* HfTaSnS6 (P3m1), I substituting for S (site 3 of 6), 1 in 24: HSE06+D3(BJ) substitution energy E_sub 1.12 eV
* Hf5Sn4 (P63/mcm), Bi substituting for Sn (8-fold site), 1 in 16: PBEsol substitution energy E_sub 0.72 eV